r2SCAN ΔSCF predicts that Be incorporated on the Al sublattice next to the As vacancy in zinc-blende aluminum arsenide (No. 216) (charge 0, atom: Be with 3 As at 2.21 to 2.22 Å, part of the defect) (remark: such values missed their lab check, which had only other elements; one k-point can split like atoms by about 0.3 eV; functionals differ on Be's initial-state shifts) has an initial-state component of the Be 1s XPS chemical shift, referenced to beryllium substituting for aluminum in the -1 charge state of 0.62 eV.
HSE06 predicts that O on As's site next to interstitial H in zinc-blende GaAs (F-43m) (charge +1, spin 1/2, about Cs symmetry, nucleus: O with 1 H at 0.99 Å and 2 Ga at 2.02 to 2.03 Å, part of the defect, 3.24 Å from the atom with the most spin) (remark: this charge is never the stable one) has a principal component of A(¹⁷O) with the smallest absolute value of -82.4 MHz, a ¹⁷O A-tensor eigenvalue of intermediate magnitude of -82.5 MHz, a ¹⁷O HFC principal value A_ii (greatest in magnitude) of -111 MHz and a core-polarization contribution to the ¹⁷O isotropic hyperfine coupling constant of 6.04 MHz.